DFT results

| formula | symmetry | method | E_form [eV atom⁻¹] | observed |
|---|---|---|---|---|
| SrMg2Al2N4 | P4/m, #83 | HSE06 | -1.12 | - |
| La2Bi12O14(TeO3)4TeSe2 | Fmm2 | r2SCAN+rVV10 | -1.51 | - |
| Ga8Sn2O15 | C2/c | r2SCAN | -1.83 | - |
| CaAg3 | P63/mmc, #194 | r2SCAN | -0.17 | - |
| SrO2 | C2/c, #15 | r2SCAN+rVV10 | -2.16 | SrO2 (I4/mmm): formation enthalpy -633.4 kJ/mol (298 K) |
| Si7P8 | C2/m | HSE06 | -0.18 | - |
| HfOs2 | P63/mmc | r2SCAN | -0.43 | - |
| LiSc2F7 | I-4m2 | r2SCAN | -4.01 | - |